Simulation summary

Calculations on the (001) rock-salt silver chloride surface (8.4 Å film) with DFT-PBE yield a ⟨d_NN⟩ of 2.777 angstrom, a film thickness measured between the outermost atomic centers of 5.720 angstrom and a minimum interatomic distance of 2.747 angstrom.